Calculated properties

At the HSE06 ΔSCF level, a Ga atom (bonded to 4 As at 2.46 Å; 2.1 Å into the GaAs from the interface) in a stack of AlAs grown pseudomorphically on GaAs(001) (remark: atoms' shifts narrowly missed their lab check; one small model of the interface) shows a core-level Ga 2p binding-energy shift (relative to the mean line inside the GaAs) of 0.05 eV.

According to RPBE//rev-vdW-DF2, the formation of CH3* and SiH3* from SiH3CH3* on the Ni/Si-terminated (111) facet of NiSi already carrying 2.6 Si adatoms per nm² (1.16 nm² cell) has a reverse activation barrier from the separately adsorbed products of 2.57 eV and an energy of the transition state relative to the gas-phase reactant of 1.99 eV.

According to r2SCAN+rVV10, one Ca atom on free-standing monolayer 1H-MoS2 with Nb in place of one Mo (where it lands, in a periodic sheet of 81 atoms) (remark: the spin state depends on the k-mesh) has a highest filled level relative to the vacuum (on the atom's side) of -3.27 eV and a lowest empty level relative to the vacuum (on the atom's side) of -3.13 eV.

At the r2SCAN+rVV10 level, Ca/W co-substituted Pca2₁ ZrO2 (Ca on 3.12% of cation sites, W on 3.12% of cation sites) (stress-free, one quasi-random Zr30CaWO64 cell) (remark: not checked against measurements) shows a lattice constant a of 5.275 Å, a lattice constant b of 5.064 Å and a lattice constant c of 5.089 Å.

According to r2SCAN+rVV10, an O atom (in C6H16O4V; bonded to C and V; accepting an H bond from O; one of 2 alike) of the adsorbed product of the step O-VO(OiPr)2* + H2O → O-V(OH)2(OiPr)2* (earlier: VO(OiPr)3 binds at O-H and loses OiPr as iPrOH) on α-cristobalite SiO2(101) with 4.9 single silanols per nm² (coverage 0.61 per nm²) (remark: the product may have lower forms) has a bond length O-C of 1.45 Å, a bond length O-V of 1.77 Å, a hydrogen-bond length from H to its acceptor (accepted from O) of 1.79 Å and a height above the adsorbate-free surface's top heavy atom of 1.4 Å.

According to HSE06 ΔSCF on r2SCAN geometries, the Mg_Al–Zr_Al pair in Al1 N1 (charge 0, atom: N with 2 Al at 1.86 Å, 1 Zr at 1.99 Å and 1 Mg at 2.07 Å, 2.0 Å from the defect) (remark: such values missed their lab check) has a core-level N 1s binding-energy shift (relative to the perfect crystal) of -0.40 eV.

According to r2SCAN+rVV10, the band of the symmetric Ru-C stretch of CH bonded to two C and Ru (one mode per cell) at the reacting site after the step RuCp2 → Ru(C5H5)* + C5H5* on Ru(0001), with a quarter layer of O in hcp hollows (2×2) (1.0 nm² cell) (remark: such values missed their lab check in r2SCAN+rVV10; the product may have lower forms) has a harmonic wavenumber of 355 cm-1 and a harmonic wavenumber with D in place of H of 338 cm-1.

According to DFT (r2SCAN), Ag on Zn's site in MgZnO2 [Pmc21] (an ordered alloy) has a distance from the Ag atom to its nearest neighbour, O (charge +1) of 2.12 Å, a displacement of the Ag atom from the lattice site (charge +1) of 0.12 Å, a distance from the Ag atom to its nearest neighbour, O (charge 0) of 2.16 Å, a displacement of the Ag atom from the lattice site (charge 0) of 0.09 Å, a distance from the Ag atom to its nearest neighbour, O (charge -1) of 2.28 Å and a displacement of the Ag atom from the lattice site (charge -1) of 0.03 Å.